DFT results

crystal  symmetry  functional  result
CaI2 on PtSSe  -  r2SCAN+rVV10 with HSE06 band edges  conduction-band edge of CaI2 above that of PtSSe 1.44 eV
Cu3ScSe3  R-3  r2SCAN meta-GGA  cell volume per atom 18.5 A^3/atom